First-principles data

P21/c Hf₀.₅Zr₀.₅O₂ with 6.25% of the cations replaced by Ti, Hf₁₅Zr₁₅Ti₂O₆₄ SQS supercell, one configuration, matched to the polar phase's (001) plane at +2% biaxial strain, own lowest-energy orientation
functional: r2SCAN+rVV10
effective coordination number of Ti: 5.5
mean bond length of Ti: 1.995 Å
effective coordination number of Hf: 6.7
mean bond length of Hf: 2.124 Å
effective coordination number of Zr: 6.7
mean bond length of Zr: 2.134 Å